Calculated properties

compound & case & method & remark & result \\
\hline
6-layer WS2 in the AbA CaC AbA BcB AbA BcB stacking sequence & sites lettered from the bottom, anions in capitals & optB86b-vdW & not checked against measurements & site-averaged electrostatic potential difference φ_2 − φ_1 (layers indexed bottom to top) 64.0 mV; site-averaged electrostatic potential difference φ_3 − φ_2 (layers indexed bottom to top) -57.2 mV; site-averaged electrostatic potential difference φ_4 − φ_3 (layers indexed bottom to top) -56.9 mV; site-averaged electrostatic potential difference φ_5 − φ_4 (layers indexed bottom to top) 56.3 mV; site-averaged electrostatic potential difference φ_6 − φ_5 (layers indexed bottom to top) -63.9 mV \\
Al2O3 on In-terminated InP(001) & O atom (bonded to 1 P at 1.54 Å and 1 Al at 1.79 Å with an angle of 119°; bonded to the added P; 0.7 Å into the amorphous Al2O3 from the interface) at P on In's site (charge +2; 0.4 Å into the InP from the interface) in a stack & PBEsol ΔSCF on HSE06 geometries & atoms' shifts narrowly missed their lab check; one small model of the interface; includes a wider rearrangement of the stack; atoms move off their sites & O 1s core-level shift relative to the same atom in the defect-free structure 2.23 eV; O 1s initial-state shift referenced to the same atom without the defect 1.74 eV; final-state contribution to the O 1s core-level shift relative to the same atom without the defect 0.49 eV \\